| Compound | Method | Compound formation energy from RPA total energies [eV per atom] | RPA atomization energy per atom [eV per atom] |
|---|---|---|---|
| PbFCl-type CaClF | the RPA on formation and cohesion (on r²SCAN's orbitals) | -3.49 | 4.63 |